Calculated properties

* molybdenum disulphide (space group Pa-3), at 1.5 GPa: LDA net moment 0.25 μB/atom
* Cd2SeTe (space group P3m1), +1.5% biaxial strain in the (0001) plane: PBE volume 33.8 Å³/atom
* Zr2VNb2N5 (space group R3m): PBEsol (remark: doubtful) density of states within about 0.2 eV of the Fermi level 0.529 states/eV per atom
* NaSr2CBr (space group P4mm), +0.75% uniaxial strain along [100]: PBE lattice constant c 5.117 Å, density 3.131 g/cm³, mean distance to the nearest neighbour 2.731 Å, shortest distance from Br to its first shell of neighbours 3.216 Å, longest distance from Br to its first shell of neighbours 3.253 Å, mean transverse strain -0.351 %